Computed values

1. V_As–2H complex near the Al2O3/Ga-terminated GaAs(001) interface, 1.7 Å into the GaAs from interface 1, the upper cation-terminated (001) face of GaAs against Al2O3: HISS (remark: one site in one model; the defect moves or rebonds away from this site; includes a wider rearrangement of the stack; a lower state of another sort isn't counted; not checked against measurements) binding energy against dissociation into 2 free H atoms (positive = bound), with charge +1 conserved 5.44 eV, energy to remove 2 H atoms to the free-atom limit, Fermi level at the top of the GaAs valence band 5.44 eV, E_b relative to 2 isolated H atoms (E_b > 0 if bound), E_F at midgap of GaAs 5.94 eV
2. an O vacancy with added 2 H near the interface of monoclinic HfO2(001) on amorphous SiO2, 5.9 Å into the monoclinic HfO2 from interface 1: DFT-HSE06 (remark: one site in one model; an unsure charge correction; its depth differs with its charge; not checked against measurements) binding energy (positive if bound) relative to 2 free H atoms (Fermi level at the CBM of monoclinic HfO2) 6.10 eV
3. N-vacancy–2H complex near the interface of an Al2SiO5 overlayer on GaN(0001), 1.5 Å into the GaN from interface 1, the Ga face, (0001), of GaN against Al2SiO5: DFT-HSE06 (remark: one site in one model; the defect moves or rebonds away from this site; includes a wider rearrangement of the stack; the passivant doesn't stay bonded at the defect; an unsure charge correction; not checked against measurements) energy to remove 2 H atoms to the free-atom limit, Fermi level at the top of the GaN valence band 6.39 eV
4. O vacancy with added 2 H near the interface of amorphous Al2O3 on ZnO(11-20), 0.5 Å into the ZnO from interface 1: DFT-r2SCAN (remark: one site in one model; the passivant doesn't stay bonded at the defect; a nearby site is lower; a lower state of another sort isn't counted; not checked against measurements) energy to remove 2 H atoms to the free-atom limit, Fermi level at the top of the ZnO valence band 7.33 eV